Calculated properties

Within LDA, CuZr2 [C2/m] (at 7.5 GPa) is found to have an electronic DOS in a window of about ±0.2 eV centered on the Fermi energy of 0.964 states/eV per atom.